SrCaAu2Ga2 (P-3m1), (11-20) surface, 4.6 Å film; PBEsol; workfunction: 3.3 eV
tetragonal VNi2Al (P4/mmm), (110) surface, thickness t = 7.5 Å; LDA; workfunction: 4.8 eV
trigonal In3Au3PdSn2 (P3m1), Cd_Sn (10-fold site), 1 of 8 replaced; PBEsol; near-Fermi-level density of states (DOS, window half-width ≈ 0.4 eV): 0.338 states/eV per atom
trigonal Ru2Co (P-3m1), (0001) surface, thickness t = 18.9 Å; MS-B86bl (remark: doubtful: the run may have ended in a false, metastable or unconverged electronic or spin state); near-Fermi-level density of states (DOS, window half-width ≈ 0.2 eV): 1.407 states/eV per atom; spin polarization around the Fermi energy: 4.24 %
orthorhombic Y2Ni3B6 (Cmmm); SevenNet-l3i5 (machine-learned potential); V/N: 11 Å^3/atom
tetragonal Y5CuTe4 (I4/m), (110) surface, thickness t = 6.7 Å; r2SCAN; mean nearest-neighbor separation: 2.872 Å; film thickness t from the outermost nuclear positions: 5.615 Å; shortest interatomic distance: 2.618 Å
monoclinic Ca3Al2Si2 (C2/m), Ge_Al, 1 of 10 replaced; HSE06; energy of substitution: -0.2 eV
tetragonal Sr3CaS4 (P4/mmm), P_S (next to 6 Sr), 1 of 16 replaced; r2SCAN; net magnetic moment of the simulation cell (spin only): 1 Bohr magnetons; max. atomic spin moment ms: 0.628 Bohr magnetons
Cs2RbTcO4 (I-42m); r2SCAN; ΔHf: -1.7 eV atom⁻¹
Zr5Ru (P4/mmm), neutral Zr vacancy (site 1 of 3), 24-atom cell, Zr-rich; PET-OMat-S (machine-learned potential); formation energy: 1.9 eV
rhombohedral Cs2K2CdP2 (R-3m), (11-20) surface, thickness t = 8.6 Å; r2SCAN; theoretical minimum direct band gap: 0.663 eV
trigonal Sc3HfSn2C2 (P3m1), (11-20) surface, thickness t = 8.3 Å; r2SCAN; workfunction: 3.3 eV
tetragonal Ta6AuSb (P-4m2); LAK; near-Fermi-level density of states (DOS, window half-width ≈ 0.4 eV): 0.820 states/eV per atom
trigonal HfSi2C3 (P3m1); HSE12s; theoretical maximum gap around the Fermi energy: 1.650 eV; theoretical ε(lowest unoccupied) − ε(highest occupied): 1.650 eV
orthorhombic Ca2Cu3O5 (Cmmm), Ba_Ca, 1 of 8 replaced; HSE06; near-Fermi-level density of states (DOS, window half-width ≈ 0.4 eV): 0.202 states/eV per atom
monoclinic Ti10PdSb5 (C2); PBEsol; near-Fermi-level density of states (DOS, window half-width ≈ 0.4 eV): 0.975 states/eV per atom